Simulation summary

DFT-PBEsol run on TiNb2Mn3 (No. 123), ε_[001] = +1.2%, uniaxial finished: mean atomic volume = 13.6 Å3/atom
Stillinger-Weber (force field) run on ordered Cd0.25Hg0.5Zn0.25S (No. 1) finished: mean atomic volume = 23.7 Å3/atom
DFT-r2SCAN run on HfTaNb4B8 (No. 12), +2.25% (001) biaxial strain, out-of-plane dimension fixed finished: calculated energy band gap = 0.00 eV
rVV10 run on C24H12Cl6 (No. 2) (remark: doubtful) finished: harmonic mean of the directional hole effective masses = 3.676 m_0
r2SCAN+rVV10 run on C3I3N3 (No. 167), pressurized to 3 GPa finished: mean atomic volume = 18.7 Å3/atom
vdW-DF-cx run on MoPt4 (No. 139) (remark: doubtful: it includes the strain energy of another functional's geometry) finished: formation energy = -0.21 eV atom⁻¹
r2SCAN+D3(BJ) run on AlTe (C2/m) finished: mean atomic volume = 31.5 Å3/atom
DFT-r2SCAN run on Sc2Zr3Co2 (C2/m), at 3 GPa finished: average DOS within approximately ±0.2 eV of the Fermi level = 1.052 states/eV per atom
DFT-PBEsol run on L12 Fe3Ge, ε_[001] = -1%, uniaxial finished: mass per unit volume = 8.675 g cm⁻³, average nearest-neighbor distance ⟨dNN⟩ = 2.527 angstrom, minimum distance from Ge to its nearest neighbors = 2.527 angstrom, maximum first-shell bond length around germanium = 2.545 angstrom, average lateral strain = 0.436 %
DFT-r2SCAN run on ordered Cd0.2Zn0.8S0.4Se0.6 (No. 44), -3% (100) biaxial strain, out-of-plane dimension fixed (remark: doubtful: two programs disagree under PBEsol) finished: strain energy Es = 21.15 meV per atom
PET-OMat-S (machine-learned potential) run on HfFeCo4 (F-43m) finished: bulk modulus K = 166 GPa
SevenNet-0 (machine-learned potential) run on Cs2PuO2F4 (No. 12) finished: mean atomic volume = 21.3 Å3/atom
DFT-r2SCAN run on CaRuPtSi2 (No. 119) finished: formation energy = -0.95 eV atom⁻¹
DFT (LDA) run on ordered HfSe1.75Te0.25 (No. 156) finished: calculated energy band gap = 0.00 eV
HSE12s run on BaCa3Rh6Cu2 (R3m) finished: calculated energy band gap = 0.00 eV
DFT-HSE06 run on Sc2InTe (No. 166) finished: bulk modulus K = 65 GPa